Ag<sub>2</sub>LiPO<sub>4</sub> (space group No. 82)
functional: MACE-MPA-0 (machine-learned potential)
E<sub>f</sub>: -1.64 eV/atom

Ba<sub>2</sub>Ir<sub>2</sub>SnSi (space group No. 99), neutral v<sub>Si</sub>, 24-atom cell, from the pure elements
functional: hybrid DFT (HSE06)
remark: doubtful: it includes the strain energy of another functional's geometry
formation energy: 3.97 eV

Sn<sub>2</sub>SSe<sub>3</sub> (space group No. 31), two-dimensional (2D) nanosheet, 1 layer
functional: PBEsol+D3
remark: doubtful
E<sub>vac</sub> − E<sub>CBM</sub>: 5.22 eV

Li2SiF6 (space group P321)
functional: optB88-vdW
electron effective mass m*: 0.67 m_e

Cu<sub>2</sub>InAlO<sub>4</sub> (space group No. 51), neutral v<sub>Al</sub>, 32-atom cell
functional: DFT (r2SCAN)
net spin magnetic moment per cell: 3 Bohr magnetons
maximum site-projected spin moment: 0.287 Bohr magnetons

Zn<sub>4</sub>SSe<sub>3</sub> (space group No. 8), (010)-oriented surface, 9.8 Å film
functional: hybrid DFT (HSE06)
surface energy per unit area: 0.38 J/m2

TiMo<sub>3</sub> (space group No. 225), (110)-oriented surface, 8.8 Å film
functional: DFT (LDA)
computed E<sub>gap</sub>: 0.00 eV

ZrRh<sub>3</sub>Zn<sub>2</sub> (space group No. 164), (10-10)-oriented surface, 3.8 Å film
functional: DFT-PBEsol
surface energy per unit area: 2.17 J/m2

Cu<sub>4</sub>P<sub>4</sub>As<sub>3</sub>N<sub>5</sub> (space group No. 1)
functional: DFT (r2SCAN)
volume: 13.7 Å3/atom

Rb<sub>2</sub>Mg<sub>3</sub>GeP<sub>4</sub> (space group No. 21), C<sub>P</sub>, 1 in 16
functional: DFT (r2SCAN)
net spin magnetic moment per cell: 1 Bohr magnetons
maximum site-projected spin moment: 0.472 Bohr magnetons

CdHg<sub>4</sub>Se<sub>3</sub>STe (space group No. 20)
functional: DFT (LDA)
remark: doubtful: it includes the strain energy of another functional's geometry
E<sub>f</sub>: -0.27 eV/atom

LaScGa<sub>6</sub> (space group No. 123), Al<sub>Ga</sub> (next to 8 Ga, 2 La and 2 Sc), 1 in 24
functional: r2SCAN+rVV10
remark: doubtful: the cells may differ in a second way, such as a distortion that only some of them made, so their differences needn't come from the stated change
substitution energy E<sub>sub</sub>: 0.12 eV

Ta<sub>2</sub>MoS<sub>5</sub>Se, neutral v<sub>Se</sub> in a sheet, 36-atom cell
functional: DFT (r2SCAN)
mean density of states in a window of roughly ±0.4 eV centred on E<sub>F</sub>: 0.432 states/eV per atom

CaIr<sub>4</sub>Si<sub>2</sub> (space group No. 136)
functional: DFT (r2SCAN)
volume: 15.7 Å3/atom

Ti<sub>2</sub>ZnGe<sub>3</sub> (space group No. 38), (010)-oriented surface, 7.3 Å film
functional: DFT (r2SCAN)
remark: doubtful: the cells may differ in a second way, such as a distortion that only some of them made, so their differences needn't come from the stated change
mean density of states in a window of roughly ±0.2 eV centred on E<sub>F</sub>: 0.610 states/eV per atom

MoAl<sub>12</sub> (space group No. 204), Ti<sub>Al</sub>, 4.17% Ti
functional: DFT (LDA)
mean density of states in a window of roughly ±0.4 eV centred on E<sub>F</sub>: 0.392 states/eV per atom